Simulation summary

compound  space group  case  theory  result
Cu1 In1 Sn1  P4/nmm, No. 129  -  PET-OMat-S (machine-learned potential)  modulus of rigidity (Hill average) 19.37 GPa; Hill Young's modulus E_H 52.16 GPa; ΔE relative to F-43m 0.84 meV/atom; ν (Hill average) 0.346; v_L (polycrystal) 3.334 km s⁻¹; shear sound speed (polycrystalline) 1.617 km s⁻¹
Au2 Ge1 Se3  Cc, No. 9  -  MS2  harmonic mean of the directional hole effective masses 0.704 mₑ
Au1 Co1 P1  F-43m, No. 216  -  MACE-MPA-0 (machine-learned potential)  V/N 14.6 Å³/atom
Br1 Cl1  Cmcm, No. 63  +0.5% biaxial strain in the (100) plane  HSE06+D3  calculated band gap 3.19 eV